PET-OMAD-S (machine-learned potential) gives PbGeP2 (space group I-42d) (remark: without LO-TO splitting) a highest zone-center phonon frequency of 368 cm-1.
Stillinger-Weber (force field) gives Zn<sub>3</sub>S<sub>2</sub>Te (space group P3m1) an elastic constant C44 of 27.19 GPa, a Poisson's ratio (Hill average) of 0.344, a longitudinal speed of sound in a polycrystal of 5.746 km/s, a transverse speed of sound in a polycrystal of 2.805 km/s and an elastic Debye temperature of 330.5 K.
PET-OMat-S (machine-learned potential) predicts that CoZnSiO<sub>4</sub> (space group Imma) (remark: without LO-TO splitting) has a highest zone-center phonon frequency of 719 cm-1.
DFT-PBE gives ordered Ti<sub>0.5</sub>Zr<sub>0.5</sub>Si (space group Pmc2<sub>1</sub>) a formation energy of -0.82 eV/atom.